DFT results

Formula & Space group & Functional & Remark & D$_{calc}$ [g/cc] & measured \\
\hline
Ni$_2$Pd$_4$Zn & C2/m & DFT-r2SCAN & - & 10.6 & - \\
Ba2Pt4ZnGe3 & P-4m2 & DFT-r2SCAN & - & 10.7 & - \\
W2MoS6 & P-6m2 & r2SCAN+rVV10 & - & 6.49 & - \\
LaCuON & P4/nmm & DFT-r2SCAN & elastically unstable & 6.70 & - \\
rhombohedral Sc3AuN & R-3c & DFT-r2SCAN & - & 6.82 & - \\
CaCuScSeS$_2$ & Cmcm & DFT-r2SCAN & elastically unstable & 4.00 & - \\
In$_8$Ga & I4/mmm & DFT-r2SCAN & - & 7.20 & - \\
Ni$_3$SnSe$_4$ & C2 & DFT-r2SCAN & - & 5.94 & - \\
CuAuIn$_2$Se$_4$ & I$\bar{4}$2m & r2SCAN+rVV10 & - & 6.54 & - \\
CeCuSb$_2$ & P4/nmm & DFT-r2SCAN & - & 7.65 & - \\
Hg$_2$OCl & C2/c & r2SCAN+rVV10 & elastically unstable & 8.48 & density = 9.31 g/cm³ (terlinguaite, X-ray) \\
Zn$_9$GaAl$_2$ & P4/mmm & DFT-r2SCAN & elastically unstable & 6.60 & - \\
Sr3SbO6 & R-3 & DFT-r2SCAN & - & 5.16 & - \\
Bi2In2Te5 & P-3m1 & r2SCAN+rVV10 & - & 7.30 & - \\
AgAu2Zn5 & I4/mmm & DFT-r2SCAN & elastically unstable & 11.3 & - \\
SrPtGeO$_5$ & C2/c & DFT-r2SCAN & - & 7.02 & - \\